Calculated properties

* AgZn₅ (Cmmm), (001) in-plane biaxial strain of -2.4%: N12 calculated energy band gap 0.0 eV
* Ga₆AlP₆Sb (R3m): PBEsol+D3 calculated energy band gap 0.0 eV
* TiMo₂Al₂ (P4/mbm), (110) in-plane biaxial strain of -1.2%: HSE calculated energy band gap 0.0 eV
* CoRh₃Sb₄S₄ (R3): HSE calculated energy band gap 1.5 eV
* SnW₃S₃Se₅ (P3m1): LDA calculated energy band gap 0.0 eV
* PtCo2Pd (P3m1), on the lattice of FeCo2Pd: HSEsol calculated energy band gap 0.0 eV
* Sc₅Bi (Cmmm): HSE calculated energy band gap 0.0 eV
* Sc3AsSeS (Imm2), -1.5% biaxial strain in the (001) plane: HSE calculated energy band gap 0.0 eV